zincblende GaAs in F-43m, complex of the As vacancy and a S dopant on an As site, net spin 1 μB at charge +1 and 0 μB at charge 0
functional: DD-r²SCAN
remark: one charge is never the lowest (negative U); one vibration describes it poorly; from an extrapolated curve; such values missed their lab check
Huang Rhys factor (charge +1, from the geometry of charge 0): 51

α-quartz SiO2 in P3221, P on Si's site next to interstitial H, net spin 0 μB at charge 0 and 1 μB at charge -1
functional: r2SCAN meta-GGA
remark: one charge is never the lowest (negative U); one vibration describes it poorly; from an extrapolated curve; such values missed their lab check
Huang Rhys factor (charge -1, from the geometry of charge 0): 88

α-Al2O3 in R-3c, Fe interstitial, net spin 1 μB at charge -1 and 2 μB at charge -2
functional: HISS
remark: one charge is never the lowest (negative U); the spin is unsure; a lower electronic state was found; one vibration describes it poorly; such values missed their lab check
Huang Rhys factor (charge -1, from the geometry of charge -2): 37
effective phonon energy (charge -1, along the -1/-2 configuration coordinate): 41 meV
effective phonon energy (charge -2, along the -1/-2 configuration coordinate): 44 meV

monoclinic ZrO2 in P21/c, Tc on Zr's site, net spin 2 μB at charge -3 and 1 μB at charge -4, in a metastable form at charge -3
functional: r2SCAN meta-GGA
remark: one charge is never the lowest (negative U); one vibration describes it poorly; such values missed their lab check
Huang Rhys factor (charge -3, from the geometry of charge -4): 47
effective phonon energy (charge -3, along the -3/-4 configuration coordinate): 25 meV
effective phonon energy (charge -4, along the -3/-4 configuration coordinate): 29 meV

monoclinic HfO2, complex of the H interstitial and a W dopant on a Hf site, net spin 2 μB at charge +1 and 1 μB at charge 0, in a metastable form at charge +1
functional: r2SCAN meta-GGA
remark: the spin is unsure; a lower electronic state was found; one vibration describes it poorly; such values missed their lab check
Huang Rhys factor (charge +1, from the geometry of charge 0): 26
effective phonon energy (charge +1, along the +1/0 configuration coordinate): 98 meV
effective phonon energy (charge 0, along the +1/0 configuration coordinate): 84 meV

wurtzite AlN in P63mc, interstitial O, net spin 0 μB at charge 0 and 1 μB at charge -1
functional: HSE06 hybrid DFT
remark: one charge is never the lowest (negative U); one vibration describes it poorly; from an extrapolated curve; such values missed their lab check
Huang Rhys factor (charge -1, from the geometry of charge 0): 84

wurtzite GaN, complex of the F interstitial and the Ga vacancy, net spin 0 μB at charge -2 and 1 μB at charge -3
functional: HSE06 hybrid DFT
remark: a lower electronic state was found; one charge is never the lowest (negative U); one vibration describes it poorly; such values missed their lab check
Huang Rhys factor (charge -2, from the geometry of charge -3): 78
effective phonon energy (charge -2, along the -2/-3 configuration coordinate): 30 meV
effective phonon energy (charge -3, along the -2/-3 configuration coordinate): 31 meV

cubic Y2O3 in Ia-3, Sb on Y's site, on the Y site with 6 O neighbours at a mean 2.28 Å, net spin 0 μB at charge 0 and 1 μB at charge -1, in a metastable form at charge 0
functional: r2SCAN meta-GGA
remark: one charge is never the lowest (negative U); one vibration describes it poorly; from an extrapolated curve; such values missed their lab check
Huang Rhys factor (charge -1, from the geometry of charge 0): 88

bixbyite In2O3, Te dopant on an O site, net spin 0 μB at charge +6 and 1 μB at charge +5, in a metastable form at charge +6
functional: HSE06 hybrid DFT
remark: it has rearranged away from the named sites; a lower state was found; one charge is never the lowest (negative U); an unsure charge correction; one vibration describes it poorly; from an extrapolated curve; such values missed their lab check
Huang Rhys factor (charge +5, from the geometry of charge +6): 72

wurtzite ZnO in P63mc, Te dopant on an O site, net spin 0 μB at charge +6 and 1 μB at charge +5
functional: HISS
remark: the same atoms are lower as another defect; it has rearranged away from the named sites; one charge is never the lowest (negative U); an unsure charge correction; one vibration describes it poorly; from an extrapolated curve; such values missed their lab check
Huang Rhys factor (charge +5, from the geometry of charge +6): 110

hexagonal La2O3, Sb dopant on a La site, net spin 0 μB at charge +2 and 1 μB at charge +1, in a metastable form at charge +1
functional: HSE06 hybrid DFT
remark: one charge is never the lowest (negative U); one vibration describes it poorly; such values missed their lab check
Huang Rhys factor (charge +2, from the geometry of charge +1): 63
effective phonon energy (charge +2, along the +2/+1 configuration coordinate): 38 meV
Huang Rhys factor (charge +1, from the geometry of charge +2): 66
effective phonon energy (charge +1, along the +2/+1 configuration coordinate): 20 meV